DFT results

Compound  Method  Al-S distance to the leaving ligand in the reactant [Å]  Total Wiberg-Mayer bond order to the leaving ligand  Relaxed force constant of the bond that breaks [N/m]  Bader charge on the leaving ligand in the reactant [e]  Electronic dissociation energy to unrelaxed fragments [kJ/mol]
gas-phase reaction AlH2(SH) → AlH2 + SH  PBE0-D3(BJ)  2.181  1.12  222  -0.77  408